r2SCAN+rVV10 predicts that one H2O molecule on suspended graphene containing a double vacancy whose 4 edge atoms are replaced by N (chemisorbed, molecule dissociated) (remark: one such state, which may not be the lowest) has a distance of its centre of mass from the sheet's mid-plane of 1.19 Å, a lateral distance of its centre of mass from the defect's centre of 0.88 Å, a Bader charge of the molecule's atoms together of 0.48 e, a shortest distance from the molecule's O to the sheet's N of 1.35 Å, a shortest distance from the molecule's H to the sheet's N of 1.04 Å and a longest O-H distance between the molecule's formerly bonded atoms of 2.208 Å.

r2SCAN+rVV10 predicts that one H2 molecule on freestanding 1H-MoS2 monolayer with a Mo-centred vacancy complex that removes all six bonded S (in the physisorbed state) (remark: the molecule can also react with the sheet) has a distance of its centre of mass from the sheet's mid-plane of 3.59 Å, a lateral distance of its centre of mass from the defect's centre of 1.67 Å, an acute angle between the molecule's axis and the sheet's normal of 81 degrees, a Bader charge of the molecule of -0.01 e, a shortest distance from the molecule's H to the sheet's S of 3.26 Å and a shortest distance from the molecule's H to the sheet's Mo of 3.85 Å.